First-principles data

formula; symmetry; case; theory; result
InGa₃N₄; Cm, no. 8; Fe replacing Ga (Fe_Ga); the study of a defect (r2SCAN, against HSE06's band edges); "defect's formation energy in mid-gap, under the growth that favours it 0.49 eV; defect's formation energy in mid-gap on its cheapest site, under the growth that favours it 0.49 eV"
Ag₂HgSiSe₃S; Cm, no. 8; H interstitial (Hᵢ); the study of a defect (r2SCAN+rVV10, against HSE06's band edges); defect's formation energy in mid-gap, under the growth that favours it 1.13 eV
Hf₂ON₂; P1, no. 1; native O interstitial (Oᵢ); the study of a defect (r2SCAN, against HSE06's band edges); "defect's formation energy in mid-gap, under the growth that favours it 1.84 eV; interstitial's formation energy in mid-gap, from its element -2.43 eV"
Si₁₉Te₈; R3c, no. 161; As replacing Te (As_Te); the study of a defect (r2SCAN, against HSE06's band edges); defect's formation energy in mid-gap, under the growth that favours it -0.07 eV